When the (151) surface plane of orthorhombic Fe$_{3}$Pd$_{8}$ (Cmmm) is calculated with r²SCAN, the surface formation energy is 1.81 J/m2. We ran r2SCAN+rVV10 on orthorhombic Ca$_{3}$CuAg (Pmc2$_{1}$) and found that its ρ$_{calc}$ is 3.58 g cm⁻³, its ΔE vs. competing phases is 30 meV atom⁻¹, its cohesion energy is 2.92 eV/atom and its density of states at the Fermi level is 0.83 per eV per atom.